Computed values

compound; symmetry; system; functional; remark; result
amorphous In-Ga-Zn oxide (In:Ga:Zn = 10:1:1); -; O atom (of those within 4 Å) whose 1s level changes most at an O vacancy holding one H (charge +1); HSE06 on r2SCAN geometries; "such values missed their lab check; a learned potential made the glass; some sites aren't minima in HSE06"; "mean absolute ¹⁷O NQCC (C_Q) of 21 oxygen sites 3.60 MHz; lower end of the range of ¹⁷O C_Q magnitudes across 21 sites 1.54 MHz; maximum magnitude of the ¹⁷O quadrupolar coupling constant C_Q over 21 sites 6.19 MHz; 1σ width of the distribution of oxygen-17 quadrupolar coupling (C_Q) magnitudes over 21 sites 1.68 MHz; ⟨abs(C_Q)⟩ of ¹⁷O over 7 sites bonded to 3 In 5.25 MHz; ⟨abs(C_Q)⟩ of ¹⁷O over 4 sites bonded to 4 In 2.36 MHz"
amorphous In-Ga-Zn-O (In:Ga:Zn = 1:3:6); -; Zn atom (bonded to 4 O at 1.93 to 2.03 Å) (the higher in coupling of 2 such), defect-free, melt-quenched sample 8; HSE06 on r2SCAN geometries; "such values missed their lab check; a learned potential made the glass"; ⁶⁷Zn NQCC (C_Q) 26.3 MHz
HfSi; No. 62; interstitial O next to a Hf monovacancy (O(i)–V(Hf)); RPBE; not checked against measurements; "ΔEf relative to the most stable O site (Hf-rich limit set by E_f = 0 for a native defect) 5.51 eV; ΔEf relative to the most stable O site (Si-rich limit set by E_f = 0 for a native defect) 0.00 eV; relative formation energy of O (most stable site = 0) at chemical potentials midway between the two limits 2.12 eV"
Mo; Im-3m; randomly placed Ni atoms on Mo sites, 3.0 per 100 lattice sites, atoms at rest, averaged over directions; LDA + Kubo-Greenwood on PBEsol geometries; -; "residual resistivity ρ0 19.5 μΩ cm; residual resistivity per unit defect concentration 6.5 μΩ cm per % of sites"
clean bixbyite Y2O3(111); -; reaction YCl3(THF)2* + 3 H* (on O) → Y vacancy holding 3 H + YCl3(THF)2(g) at a top Y atom (originally bonded to 5 O), 1.94 nm^2 surface supercell; rev-vdW-DF2//r2SCAN+rVV10; "not checked against measurements; a state may be metastable"; E_des(etch product) 5.30 eV
reaction Cu(P(CH3)3)(Cp)* + O* → Cu(P(CH3)3)* + cyclo[CH(O)CHCHCHCH]* on Cu(111); -; -; RPBE//rev-vdW-DF2; only an estimate, as no saddle converged; activation energy Ea (reference: reactants adsorbed separately) 0.26 eV
HfO2; P42/nmc; La on Hf's site; DFT-HSE06; -; off-center distance of the La dopant, charge state +1 0.09 Å
a single Cu adatom at a B step (with a triangular microfacet) of Ag(111); -; -; r2SCAN+rVV10; -; "nearest-neighbor Ag distance at the step foot 2.50 Å; Bader atomic charge at the step foot 0.05 e; unsigned Hirshfeld atomic spin moment at the foot of the step 0.00 μ_B"
isolated Fe adatom on single-layer WS2; -; -; DFT-PBEsol; the same calculation in r2SCAN+rVV10 missed its lab check on metal adatoms; Eb of the adatom relative to the free atom (negative = bound) -2.569 eV
surface-hydroxylated (0001) α-Al2O3 (areal density of bridging OH = 15.3 nm⁻²); -; "F atom (in F4W; bonded to W; one of 4 alike) of the adsorbed product of the step O-H* + O-WF5* → (O)2WF4* + HF (earlier: WF6 binds at O-H and loses F as HF), θ = 0.73 nm⁻²"; r2SCAN+rVV10; the product may have lower forms; "bonded F–W distance 1.89 Å; height above the topmost non-hydrogen atom of the adsorbate-free surface 2.3 Å"
Cl-loss channel forming Se(NiPr2)⁻ in DEA to gaseous SeCl(NiPr2); -; -; r2SCAN-D4//ωB97X-D3(BJ); not checked against measurements; thermochemical threshold Eth(0 K) 1.34 eV
product complex of the gas-phase ligand exchange Mo(CH2CHCH2)Cp(CO)2 + SiH2Cl2 → MoHCp(CO)2 + SiHCl2CH2CHCH2; -; singlet state; ωB97X-D3(BJ); -; "Si-C bond distance (bond that forms during the reaction) 1.87 Å; Si-C Mayer bond order (bond formed by the reaction) 1.10"